crystal & symmetry & system & method & remark & result \\
\hline
low-density amorphous InGaZnO$_{4}$ (5.24 g/cm³) & - & O atom (neighbours Ga at 1.85 Å (which has 4 O), In at 2.06 Å (4 O), In at 2.10 Å (4 O); 2.82 Å from the defect) at an O vacancy with one H 3.7 Å away (charge -1; as H on metal; the missing O was bonded to 1 In and 2 Zn; the metals nearest to the vacant site are In at 1.7 Å, Zn at 1.8 Å, Zn at 1.9 Å, Zn at 2.5 Å and Zn at 3.2 Å) & HSE06 ΔSCF on r2SCAN geometries & not checked against measurements; a learned potential made the glass; metals trap two of the electrons, and in HSE06 such forms are almost never as stable as charge +1; without the cell's charged background, about 0.2 eV higher per unit of positive charge & O 1s BE shift vs. mean O BE of the defect-free film 0.33 eV \\
hydroxylated (0001) surface of hexagonal La$_{2}$O$_{3}$ with 10.0 OH groups per nm² & - & surface O atom (bonded to 3 La, and to Mo of the adsorbate; 0.8 Å below the adsorbate-free surface's top heavy atom) beside intact adsorbed MoO2Cl2, adsorbate coverage of 0.83 per nm² & r2SCAN ΔSCF on r2SCAN+rVV10 geometries & its lab check passed, but had no case like this; one of several forms of this termination; the surface is metastable, as it has a lower form; partly dissociated, with a bond stretched by over 18%; the substrate's O line converged slowly; a bond of the surface opens; a little less sure, as it converged slowly & E$_{B}$(O 1s) − E$_{B}$(substrate O 1s) 1.78 eV; final-state (screening) contribution to the O 1s binding energy shift from the substrate line 0.15 eV \\
amorphous ZrO$_{2}$ on an amorphous Al$_{2}$O$_{3}$ substrate & - & O atom (bonded to 4 Zr at 2.06 to 2.38 Å; 3.3 Å from the defect's centre; 2.6 Å into the amorphous ZrO2 from the interface) at interstitial H (charge +1; 2.4 Å into the amorphous ZrO2 from the interface) in a stack & PBEsol ΔSCF on HSE06 geometries & atoms' shifts narrowly missed their lab check; one small model of the interface & O 1s core-level shift relative to the same atom in the defect-free structure 0.31 eV; initial-state O 1s binding energy shift relative to the same atom in the defect-free structure 0.29 eV; final-state (screening) contribution to the O 1s binding energy shift relative to the same atom in the defect-free structure 0.02 eV \\
amorphous HfO$_{2}$ on an amorphous SiO$_{2}$ substrate & - & added O atom (bonded to 1 O at 1.44 Å, 1 Si at 1.74 Å and 1 Hf at 2.18 Å; 0.3 Å into the amorphous HfO2 from the interface) at interstitial O (charge 0; 0.3 Å into the amorphous HfO2 from the interface) in a stack & r2SCAN ΔSCF on HSE06 geometries & atoms' shifts narrowly missed their lab check; one small model of the interface; a lower structure may be missing & oxygen 1s binding energy minus its average over the interior of the amorphous HfO$_{2}$ lacking the defect 3.28 eV \\
amorphous Al$_{2}$O$_{3}$ on an amorphous In$_{3}$GaZn$_{2}$O$_{8}$ substrate & - & O atom (bonded to 1 H at 1.01 Å, 1 Zn at 2.02 Å and 2 In at 2.12 to 2.41 Å; bonded to the added H; 6.6 Å into the amorphous In3GaZn2O8 from the other interface) at Sn on In's site with added H (charge +2; 7.1 Å into the amorphous In3GaZn2O8 from the interface) in a stack & PBEsol ΔSCF on HSE06 geometries & atoms' shifts narrowly missed their lab check; one small model of the interface & oxygen 1s binding energy minus its average over the interior of the amorphous In$_{3}$GaZn$_{2}$O$_{8}$ lacking the defect 1.72 eV; oxygen 1s chemical shift excluding final-state screening, referred to the average photoemission line inside the amorphous In$_{3}$GaZn$_{2}$O$_{8}$ film without the defect 1.19 eV; screening contribution to the O 1s binding-energy shift with respect to the average inside the a-In$_{3}$GaZn$_{2}$O$_{8}$ without the defect 0.53 eV \\
amorphous Al2O3 on amorphous InGa3Zn2O8 & - & O atom (bonded to 2 Al at 1.78 to 1.89 Å and 1 Ga at 1.90 Å; 1.4 Å into the amorphous Al2O3 from the interface) in a stack & r2SCAN ΔSCF on HSE06 geometries & atoms' shifts narrowly missed their lab check; one small model of the interface & O 1s BE shift (reference: mean peak position inside the amorphous Al$_{2}$O$_{3}$ film) 0.40 eV \\
indium zinc oxide (amorphous, 1 In per 1 Zn) & - & O atom (neighbours Zn at 1.95 Å (which has 4 O), Zn at 2.00 Å (5 O), In at 2.20 Å (6 O), In at 2.35 Å (6 O)), quenched, defect-free, sample ID 6 & LAK ΔSCF on r2SCAN geometries & not checked against measurements; a learned potential made the glass & O 1s BE shift vs. mean O BE of the defect-free film -0.24 eV \\
W(110)–monoclinic HfO$_{2}$(010)–W(110) junction with O added at an areal density of 5.6 nm⁻² & - & O atom (bonded to 1 W at 1.99 Å and 2 Hf at 2.09 to 2.14 Å; 2.2 Å from the defect's centre; 2.1 Å into the monoclinic HfO2(010) from the electrode's outer plane) at an O vacancy (1.8 Å into the monoclinic HfO2(010) from the electrode's outer plane) in a stack & r2SCAN ΔSCF & atoms' shifts narrowly missed their lab check; one small model of the interface & O 1s core-level shift relative to the same atom in the defect-free structure -0.56 eV \\
(0001)-oriented β-Si$_{3}$N$_{4}$ with surface concentrations of 6.0 × 10¹⁴ NH$_{2}$/cm² and 6.0 × 10¹⁴ NH/cm² & - & O atom (bonded to C and Ti; accepting an H bond from N; one of 4 alike) of intact adsorbed Ti(OiPr)4, adsorbate coverage of 0.67 per nm² & HSE06 ΔSCF on r2SCAN+rVV10 geometries & not checked against measurements & core-electron binding-energy shift of O 1s relative to O bonded to C and Ti in Ti(OiPr)4 vapour -1.50 eV \\
clean (111) surface of iridium & - & O atom (in CO; bonded to C) of reacted Co(CO)3(NO) (split into C2CoNO3 (on Ir) and CO (on Ir)), adsorbate coverage of 0.98 per nm² & r2SCAN ΔSCF on r2SCAN+rVV10 geometries & not checked against measurements; other products may be lower & O 1s binding energy shift relative to O bonded to C in gas-phase Co(CO)$_{3}$(NO) (work function of the adsorbate-free surface added) -2.43 eV; O 1s BE shift, initial-state part (adsorbate-free surface WF added, reference: O bonded to C in gas-phase Co(CO)$_{3}$(NO)) 0.05 eV; electronic relaxation part of the work-function-corrected oxygen 1s XPS shift vs. O attached to C in Co(CO)$_{3}$(NO) vapour (Φ of the adsorbate-free surface added) -2.48 eV \\
aminated m-HfO$_{2}$(001) (3.8 μ-NH$_{2}$ nm⁻², 3.8 μ-OH nm⁻²) & - & O atom (in HO2; bonded to H and O; donating an H bond to O) of reacted O3 (split into HO2 (with H from the slab, on Hf) and H2NO (with NH2 from the slab, with no bond to the surface)), adsorbate coverage of 0.95 per nm² & PBEsol ΔSCF on r2SCAN+rVV10 geometries & not checked against measurements; the surface is metastable, as it has a lower form; other products may be lower; less sure, as electrons probably drifted into a level that the hole pulls down & ΔBE O 1s (ref. O bonded to 2 O in gas-phase O$_{3}$) -9.78 eV \\
Mg1 O1 & Fm-3m & H$_\text{i}$–Sc$_\text{Mg}$ complex, charge 0, atom: O with 5 Mg at 2.10 to 2.14 Å and 1 Sc at 2.19 Å, 2.2 Å from the defect & HSE06 ΔSCF on r2SCAN geometries & such values missed their lab check & ΔE$_{B}$(O 1s) relative to the perfect crystal 0.12 eV \\
amorphous In-Ga-Zn oxide (In:Ga:Zn = 3:1:1) & - & O atom (of a hydroxyl; neighbours Ga at 1.88 Å (which has 4 O), Zn at 2.15 Å (5 O), In at 2.32 Å (6 O); H at 1.023 Å; 1.02 Å from the defect) at interstitial H (charge +1; as a hydroxyl; nearest metals In at 2.5 Å, Ga at 2.6 Å, Zn at 2.6 Å, In at 2.6 Å and In at 2.7 Å) & HSE06 ΔSCF on r2SCAN geometries & a learned potential made the glass; without the cell's charged background, about 0.2 eV higher per unit of positive charge & O 1s BE shift vs. mean O BE of the defect-free film 1.18 eV \\
clean (0001) surface of ruthenium & - & O atom (bonded to C and Hf) of intact adsorbed Hf(OEt)4, adsorbate coverage of 0.63 per nm² & r2SCAN ΔSCF on r2SCAN+rVV10 geometries & not checked against measurements & core-level O 1s binding-energy shift (relative to O bonded to C and Hf in gaseous Hf(OEt)4, a mean over 4 such atoms, after adding the adsorbate-free surface's work function) -0.43 eV; initial-state part of the O 1s shift (relative to O bonded to C and Hf in gaseous Hf(OEt)4, a mean over 4 such atoms, after adding the adsorbate-free surface's work function) 1.39 eV; final-state (screening) part of the O 1s shift (relative to O bonded to C and Hf in gaseous Hf(OEt)4, a mean over 4 such atoms, after adding the adsorbate-free surface's work function) -1.82 eV \\
indium gallium oxide (amorphous, 1 In per 5 Ga) & - & O atom (neighbours Ga at 1.77 Å (which has 4 O), Ga at 1.82 Å (3 O); 2.96 Å from the defect) at an O vacancy (charge 0; the missing O was bonded to 3 Ga; nearest metals Ga at 1.5 Å, Ga at 1.5 Å, Ga at 3.4 Å, Ga at 3.7 Å and Ga at 3.7 Å) & r2SCAN ΔSCF & not checked against measurements; a learned potential made the glass; includes a lasting rearrangement of the glass & O 1s BE shift vs. mean O BE of the defect-free film -1.40 eV \\
sinoite (Si$_{2}$N$_{2}$O) & - & H$_\text{i}$–V$_\text{O}$ complex, charge +1, atom: O with 2 Si at 1.62 Å, 3.2 Å from the defect & r2SCAN ΔSCF & such values missed their lab check; the H fills the vacancy & ΔE$_{B}$(O 1s) relative to the perfect crystal 0.66 eV; O 1s BE shift due to initial-state effects, relative to the perfect lattice 0.66 eV; ΔE$_{B}$(O 1s) due to final-state effects (vs. the pristine host) 0.00 eV \\
indium zinc oxide (amorphous, 5 In per 1 Zn) & - & O atom (of a hydroxyl; neighbours In at 2.09 Å (which has 5 O), In at 2.16 Å (6 O); H at 0.978 Å; 0.98 Å from the defect) at an O vacancy holding two H (charge +2; as one H on metal and a hydroxyl; the missing O was bonded to 2 In and 1 Zn; nearest metals Zn at 1.8 Å, In at 2.2 Å, In at 2.5 Å, In at 3.4 Å and In at 3.4 Å) & HSE06 ΔSCF on r2SCAN geometries & a learned potential made the glass; without the cell's charged background, about 0.2 eV higher per unit of positive charge & O 1s BE shift vs. mean O BE of the defect-free film 1.74 eV \\
rutile GeO$_{2}$ & - & Sb$_\text{Ge}$–Ga$_\text{Ge}$ complex, charge 0, atom: O with 1 Ge at 1.87 Å, 1 Sb at 1.93 Å and 1 Ga at 1.96 Å, 1.9 Å from the defect & r2SCAN ΔSCF & such values missed their lab check & ΔE$_{B}$(O 1s) relative to the perfect crystal -0.03 eV; O 1s BE shift due to initial-state effects, relative to the perfect lattice -0.06 eV; ΔE$_{B}$(O 1s) due to final-state effects (vs. the pristine host) 0.03 eV \\
amorphous Al$_{2}$O$_{3}$ on an amorphous InGaZn$_{4}$O$_{7}$ substrate & - & O atom (bonded to 3 Al at 1.88 to 1.95 Å and 1 Zn at 2.22 Å; 5.1 Å from the defect's centre; 0.6 Å into the amorphous Al2O3 from the interface) at an O vacancy (charge 0; 1.0 Å into the amorphous InGaZn4O7 from the interface) in a stack & r2SCAN ΔSCF on HSE06 geometries & atoms' shifts narrowly missed their lab check; one small model of the interface; includes a wider rearrangement of the stack; atoms move off their sites & oxygen 1s binding energy minus its average over the interior of the amorphous Al$_{2}$O$_{3}$ lacking the defect 1.49 eV \\
amorphous 3:2:1 indium-gallium-zinc oxide & - & O atom (neighbours Ga at 1.87 Å (which has 5 O), In at 2.22 Å (6 O), In at 2.24 Å (5 O), In at 2.28 Å (5 O); 2.54 Å from the defect) at interstitial H (charge -1; as H on metal; nearest metals In at 1.8 Å, Ga at 2.4 Å, Ga at 2.9 Å, In at 2.9 Å and Zn at 3.0 Å) & r2SCAN ΔSCF & not checked against measurements; a learned potential made the glass; usually not the lowest form at this charge; without the cell's charged background, about 0.2 eV higher per unit of positive charge & O 1s BE shift vs. mean O BE of the defect-free film 0.19 eV \\
indium zinc oxide (amorphous, 1 In per 2 Zn) & - & O atom (neighbours Zn at 1.95 Å (which has 4 O), Zn at 1.98 Å (4 O), In at 2.04 Å (5 O), Zn at 2.06 Å (4 O); 3.08 Å from the defect) at an O vacancy with one H 3.9 Å away (charge -1; as H on metal; the missing O was bonded to 1 In and 3 Zn; the metals nearest to the vacant site are In at 1.7 Å, Zn at 1.8 Å, In at 2.4 Å, In at 2.5 Å and Zn at 3.2 Å) & r2SCAN ΔSCF & not checked against measurements; a learned potential made the glass; it may ionize in a larger cell; metals trap two of the electrons, and in HSE06 such forms are almost never as stable as charge +1; includes a lasting rearrangement of the glass; without the cell's charged background, about 0.2 eV higher per unit of positive charge & O 1s BE shift vs. mean O BE of the defect-free film -0.12 eV \\
Al$_{2}$O$_{3}$/4H-SiC(0001) interface & - & O atom (bonded to 1 C at 1.45 Å and 1 Al at 1.76 Å with an angle of 138°; 2.4 Å from the defect's centre; 0.6 Å into the amorphous Al2O3 from the interface at the C face (000-1) of 4H-SiC) at an O vacancy (charge 0; 1.8 Å into the amorphous Al2O3 from the interface at the C face (000-1) of 4H-SiC) in a stack & HSE06 ΔSCF & atoms' shifts narrowly missed their lab check; one small model of the interface & oxygen 1s binding energy minus its average over the interior of the amorphous Al$_{2}$O$_{3}$ lacking the defect -0.29 eV \\
pristine Si$_{0.5}$Ge$_{0.5}$(100) with buckled dimers in a p(2×2) arrangement & - & O atom (bonded to Mo, and to Si of the surface) of intact adsorbed MoO2Cl2, adsorbate coverage of 0.82 per nm² & r2SCAN ΔSCF on r2SCAN+rVV10 geometries & not checked against measurements; one random arrangement of the alloy; at best metastable, as a reacted form is lower; less sure, as electrons probably drifted into a level that the hole pulls down & O 1s binding energy shift relative to O bonded to Mo in gas-phase MoO$_{2}$Cl$_{2}$ -2.35 eV; final-state term of ΔBE(O 1s) vs. gas-phase MoO$_{2}$Cl$_{2}$ (reference O bonded to Mo) -2.46 eV \\
SiO$_{2}$ on strained Si$_{0.75}$Ge$_{0.25}$(001) lattice-matched in plane to Si & - & O atom (bonded to 2 Si at 1.57 to 1.75 Å with an angle of 136°; 2.3 Å from the defect's centre; 3.1 Å into the amorphous SiO2 from the interface) at interstitial H (charge -1; 4.5 Å into the amorphous SiO2 from the interface) in a stack & r2SCAN ΔSCF on HSE06 geometries & atoms' shifts narrowly missed their lab check; one small model of the interface; the alloy is an ordered stand-in & O 1s core-level shift relative to the same atom in the defect-free structure -2.68 eV \\